Crystal; Space group; Case; Theory; Remark; Result
monoclinic HfO2; P21/c; Lu on Hf's site next to Ta on Hf's site, charge +1, spin 1/2, about C1 symmetry, nucleus: O with 1 Ta at 1.91 Å, 1 Hf at 2.19 Å and 1 Lu at 2.20 Å, 2.85 Å from the atom with the most spin; HSE06; -; "a_iso(¹⁷O) -5.52 MHz; axial component of the ¹⁷O hyperfine tensor, (A∥ − A_iso)/2 -4.58 MHz; ¹⁷O quadrupole coupling constant 1.02 MHz; EFG asymmetry (Vxx − Vyy)/Vzz 0.65; Voronoi atomic spin population ρ 0.025 electrons; s contribution to the site's PAW-sphere spin magnetisation 0.001 electrons"
monoclinic Ga2O3; -; beryllium atom occupying a gallium lattice site paired with a magnesium atom occupying a gallium lattice site, charge -1, spin 1/2, on the Ga site with 4 O at a mean 1.84 Å and the Ga site with 6 O at a mean 2.00 Å, about C1 symmetry, nucleus: O with 3 Ga at 1.86 to 1.96 Å, 2.61 Å from the atom with the most spin; r²SCAN on HSE06 geometries; in a test radical the isotropic part was over 25% off the all-electron value; "a_iso(¹⁷O) -24.2 MHz; axial component of the ¹⁷O hyperfine tensor, (A∥ − A_iso)/2 -19.4 MHz"
HfZrO4; Pc; La on Hf's site next to Mg on Hf's site, polar orthorhombic phase, Hf and Zr in alternate (001) planes, charge 0, spin 1/2, about C1 symmetry, nucleus: O with 2 Zr at 2.03 to 2.04 Å and 1 La at 2.36 Å, 2.61 Å from the atom with the most spin; r²SCAN on HSE06 geometries; "a lower, rearranged state exists; in a test radical the isotropic part was over 25% off the all-electron value"; "a_iso(¹⁷O) -8.09 MHz; axial component of the ¹⁷O hyperfine tensor, (A∥ − A_iso)/2 -6.63 MHz"
HfSiO4; I41/amd; Co on Hf's site, charge -3, spin 1, about C2v symmetry, nucleus: O with 1 Si at 1.59 Å, 1 Hf at 2.11 Å and 1 Co at 2.27 Å, 2.27 Å from the atom with the most spin, mean of 2 alike; PBEsol on HSE06 geometries; -; "a_iso(¹⁷O) -13.7 MHz; axial component of the ¹⁷O hyperfine tensor, (A∥ − A_iso)/2 -1.50 MHz; ¹⁷O quadrupole coupling constant -2.56 MHz; Voronoi atomic spin population ρ 0.015 electrons"
monoclinic ZrO2; -; fluorine atom occupying an oxygen lattice site paired with a titanium atom occupying a zirconium lattice site, charge -1, spin 1, on the O site with 3 Zr at a mean 2.09 Å, about C1 symmetry, nucleus: O with 3 Zr at 2.12 to 2.18 Å and 1 Ti at 2.27 Å, 2.27 Å from the atom with the most spin; HSE06; -; "a_iso(¹⁷O) 1.05 MHz; axial component of the ¹⁷O hyperfine tensor, (A∥ − A_iso)/2 0.94 MHz; Voronoi atomic spin population ρ 0.037 electrons; p-orbital spin population in the atom's PAW sphere 0.004 electrons"
InGaZnO4; P2/m; tungsten atom occupying an indium lattice site, Ga and Zn ordered in rows, charge +1, spin 1, on the In site with 6 O at a mean 2.19 Å, about C2h symmetry, nucleus: O with 1 Ga at 1.95 Å and 3 In at 2.20 to 2.24 Å, 3.99 Å from the atom with the most spin, mean of 2 alike; r²SCAN on HSE06 geometries; "sensitive to the k-mesh; in a test radical the isotropic part was over 25% off the all-electron value"; "a_iso(¹⁷O) -5.57 MHz; axial component of the ¹⁷O hyperfine tensor, (A∥ − A_iso)/2 0.46 MHz"
alpha-Al2O3; -; chromium atom occupying an aluminum lattice site, charge +2, spin 1/2, about C1 symmetry, nucleus: O with 3 Al at 1.88 to 2.02 Å and 1 Cr at 1.96 Å, 1.96 Å from the atom with the most spin; HSE06; -; "a_iso(¹⁷O) -0.71 MHz; axial component of the ¹⁷O hyperfine tensor, (A∥ − A_iso)/2 -4.42 MHz; ¹⁷O quadrupole coupling constant 3.51 MHz; EFG asymmetry (Vxx − Vyy)/Vzz 0.79; Voronoi atomic spin population ρ 0.003 electrons; p-orbital spin population in the atom's PAW sphere -0.003 electrons"
alpha-quartz SiO2; -; osmium atom occupying a silicon lattice site, charge +2, spin 1, about C2 symmetry, nucleus: O with 1 Si at 1.72 Å and 1 Os at 1.77 Å, 1.77 Å from the atom with the most spin, mean of 2 alike; HSE06; the ground state is unsure; "a_iso(¹⁷O) -10.1 MHz; axial component of the ¹⁷O hyperfine tensor, (A∥ − A_iso)/2 8.97 MHz; ¹⁷O quadrupole coupling constant -5.93 MHz; EFG asymmetry (Vxx − Vyy)/Vzz 0.27; Voronoi atomic spin population ρ 0.181 electrons; s contribution to the site's PAW-sphere spin magnetisation 0.003 electrons"
rutile SnO2; P42/mnm; N on O's site next to Sb on Sn's site, charge +1, spin 1/2, about Cs symmetry, nucleus: O with 3 Sn at 2.06 to 2.08 Å, 2.94 Å from the atom with the most spin, mean of 2 alike; HSE06; -; "a_iso(¹⁷O) -1.78 MHz; axial component of the ¹⁷O hyperfine tensor, (A∥ − A_iso)/2 -2.42 MHz; ¹⁷O quadrupole coupling constant 6.58 MHz; EFG asymmetry (Vxx − Vyy)/Vzz 0.14; Voronoi atomic spin population ρ 0.012 electrons; p-orbital spin population in the atom's PAW sphere 0.009 electrons"
rutile TiO2; P42/mnm; Co on Ti's site, charge +2, spin 3/2, about Cs symmetry, nucleus: O with 3 Ti at 1.93 to 2.01 Å, 2.78 Å from the atom with the most spin; HSE06; a lower, rearranged state exists; "a_iso(¹⁷O) -3.14 MHz; axial component of the ¹⁷O hyperfine tensor, (A∥ − A_iso)/2 1.25 MHz; ¹⁷O quadrupole coupling constant 1.97 MHz; EFG asymmetry (Vxx − Vyy)/Vzz 0.69; Voronoi atomic spin population ρ 0.039 electrons; s contribution to the site's PAW-sphere spin magnetisation 0.001 electrons"
cubic Y2O3; Ia-3; aluminum atom occupying an yttrium lattice site paired with a native oxygen interstitial, charge +1, spin 1/2, on the Y site with 6 O at a mean 2.28 Å, about C1 symmetry, nucleus: O with 1 O at 1.44 Å and 3 Y at 2.24 to 2.37 Å, 3.42 Å from the atom with the most spin; DD-PBE0 on HSE06 geometries; this charge is never the stable one; "a_iso(¹⁷O) -2.28 MHz; axial component of the ¹⁷O hyperfine tensor, (A∥ − A_iso)/2 -6.43 MHz; ¹⁷O quadrupole coupling constant -18.1 MHz; Voronoi atomic spin population ρ 0.026 electrons"
rutile GeO2; P42/mnm; gallium atom occupying a germanium lattice site paired with a gallium atom occupying a germanium lattice site, charge 0, spin 1, about Cs symmetry, nucleus: O with 2 Ge at 1.86 to 1.87 Å and 1 Ga at 1.94 Å, 2.71 Å from the atom with the most spin, mean of 2 alike; HSE06; -; "a_iso(¹⁷O) -1.90 MHz; axial component of the ¹⁷O hyperfine tensor, (A∥ − A_iso)/2 -2.35 MHz; ¹⁷O quadrupole coupling constant 7.27 MHz; EFG asymmetry (Vxx − Vyy)/Vzz 0.15; Voronoi atomic spin population ρ 0.031 electrons; s contribution to the site's PAW-sphere spin magnetisation 0.001 electrons"
antiferrodistortive SrTiO3; -; osmium atom occupying a titanium lattice site, charge 0, spin 1, about C1 symmetry, nucleus: O with 1 Ti at 1.93 Å, 1 Os at 2.00 Å and 4 Sr at 2.72 to 2.81 Å, 2.0 Å from the atom with the most spin; HSE06; some of the distortion may be the host's own; "a_iso(¹⁷O) -0.18 MHz; axial component of the ¹⁷O hyperfine tensor, (A∥ − A_iso)/2 -3.33 MHz; ¹⁷O quadrupole coupling constant -4.04 MHz; EFG asymmetry (Vxx − Vyy)/Vzz 0.26; Voronoi atomic spin population ρ 0.049 electrons; p-orbital spin population in the atom's PAW sphere 0.026 electrons"
A-type La2O3; -; nitrogen atom occupying an oxygen lattice site paired with a nitrogen atom occupying an oxygen lattice site, charge +2, spin 1, on the O site with 6 La at a mean 2.73 Å and the O site with 4 La at a mean 2.39 Å, about Cs symmetry, nucleus: O with 6 La at 2.61 to 2.88 Å, 4.11 Å from the atom with the most spin, mean of 2 alike; PBEsol on HSE06 geometries; -; "a_iso(¹⁷O) -0.62 MHz; axial component of the ¹⁷O hyperfine tensor, (A∥ − A_iso)/2 -0.71 MHz; ¹⁷O quadrupole coupling constant 0.51 MHz; Voronoi atomic spin population ρ 0.011 electrons"